Calculated properties

Task: estimate the GGA-PBE result for Sc4InN5 in I4/mmm (+0.75% biaxial strain in the (001) plane) (remark: doubtful: the gap is so narrow that the bands may be inverted).
Answer: electron effective mass 0.26 m_e

Task: estimate the r²SCAN result for matlockite-type BaFBr.
Answer: electron effective mass 0.50 m_e

Q: What does PBEsol+D3 give for PbCs2O3 in Cmc21 (under an applied pressure of 1 GPa)?
A: The electron effective mass is 0.46 m_e.

Q: What does GLLB-SC give for AlBN2 in Pmm2 (at 4 GPa)?
A: The electron effective mass is 0.47 m_e.

Task: estimate the GGA-PBE result for HfZr2O6 in Immm (at 4 GPa).
Answer: electron effective mass 0.83 m_e

Task: estimate the r²SCAN result for Rh2O3(II)-type In2O3 ((001) plane strained biaxially by +0.5%).
Answer: electron effective mass 0.17 m_e
Experiment gives unstrained In2O3 (Ia-3) an electron mass of 0.3 m_e (density-of-states).

Task: estimate the GGA-PBEsol result for NbTaLiNaSe6 in R3.
Answer: electron effective mass 0.43 m_e

Task: estimate the GGA-PBE result for α-PbO2-type SnO2.
Answer: electron effective mass 0.16 m_e
In the lab, SnO2 (rutile, P42/mnm) shows an electron mass of 0.24 m_e.

Task: estimate the rSCAN result for AlGaIn4As6 in Cm.
Answer: electron effective mass 0.03 m_e

Task: estimate the PBE+D3 result for SnSi5C6 in P3m1 ((0001) plane strained biaxially by +1.2%).
Answer: electron effective mass 0.42 m_e

Q: What does GGA-PBEsol give for Ga2CdGeN4 in I-4 ((001) plane strained biaxially by +1.5%)?
A: The electron effective mass is 0.12 m_e.

Task: estimate the SCAN result for ordered Hf0.25Ti0.75O2 in C222.
Answer: electron effective mass 0.72 m_e

Q: What does GGA-PBE give for AlSr3As3 in Cmce (uniaxial ε_[100] = -4.5%, ε⊥ = 0)?
A: The electron effective mass is 0.47 m_e.

Task: estimate the r²SCAN result for Cr2MnO4 in I41md (remark: doubtful).
Answer: electron effective mass 1.00 m_e

Task: estimate the GGA-PBEsol result for VInO4 in I41/a (uniaxial strain ε = -1.5% along [110]).
Answer: electron effective mass 1.12 m_e

Task: estimate the LDA (VWN) result for LuGaO3 in R3c.
Answer: electron effective mass 0.36 m_e

Task: estimate the TASK result for cubic perovskite CsCaBr3 in Pm-3m.
Answer: electron effective mass 0.82 m_e

Task: estimate the optB88-vdW result for Mo3WSe6Te2 in P3m1 (uniaxial strain ε = +2% along [1-100]).
Answer: electron effective mass 0.77 m_e

Q: What does GLLB-SC give for CsCl-type CsI?
A: The electron effective mass is 0.32 m_e.
When CsI (Pm-3m) is measured, the electron mass is 0.96 m_e (CsCl type, polaron mass).

Q: What does GGA-PBE give for Zn2CdS3 in P3m1 ((0001) plane strained biaxially by +1.6%)?
A: The electron effective mass is 0.16 m_e.

Q: What does mBJ give for ordered Mg0.4Zn0.6O in Imm2?
A: The electron effective mass is 0.40 m_e.

Task: estimate the r²SCAN result for Zn2SiGeAs4 in Pc.
Answer: electron effective mass 0.28 m_e

Q: What does PBE+D3(BJ) give for Sr2OSe in R-3m (using the Sr2OTe cell parameters)?
A: The electron effective mass is 0.27 m_e.

Task: estimate the LDA result for B6N5As in R32 (under an applied pressure of 3 GPa).
Answer: electron effective mass 0.65 m_e